DFT results

[r2SCAN] BiO2 (P-1, triclinic), Ir on the Bi site (6-fold site), 1/12 substitution: lattice constant a = 5.119 Å, lattice constant b = 5.562 Å, lattice constant c = 6.657 Å, mean distance from the doped site to its 6 nearest neighbours = 1.964 Å, change in volume per atom = -2.047 %